Calculated properties

formula	space group	system	method	remark	principal ²⁹Si hyperfine value (smallest in size) [MHz]	principal ²⁹Si hyperfine value (middle in size) [MHz]	principal ²⁹Si hyperfine value (largest in size) [MHz]
4H-carborundum	P6₃mc, No. 186	pair made of Cl incorporated on the C sublattice and Ti incorporated on the Si sublattice (ClC–TiSi), 4H polytype, charge 0, spin 1/2, on the quasi-cubic site of C and the quasi-cubic site of Si, about Cs symmetry, nucleus: Si with 4 C at 1.83 to 1.90 Å, 3.23 Å from the atom with the most spin, mean of 2 alike	HSE06	the ground state is unsure; the isotropic part lacks core polarization	-9.50	-10.2	-12.7